First-principles data

Compound  Symmetry  Functional  Result
V2Ni9Ga  P4/mmm  DFT-r2SCAN  local magnetic moment on V 0.46 μB
Ba2ScO4  I4/mmm  DFT-r2SCAN  5p-projected electron count per Ba site in the occupied bands 5.9; DOS-weighted average of E − EF over occupied Ba 5p states -10.53 eV; 3d-projected electron count per Sc site in the occupied bands 1.3; DOS-weighted average of E − EF over occupied Sc 3d states -1.99 eV; 2p-projected electron count per O site in the occupied bands 5.1; DOS-weighted average of E − EF over occupied O 2p states -1.35 eV
MgIrAl5  P4/mmm  DFT-r2SCAN  V/N 17 Å^3/atom
HfZr  P-6m2  DFT-r2SCAN  average partial charge on hafnium by Bader partitioning -0.24 e; average partial charge on zirconium by Bader partitioning 0.28 e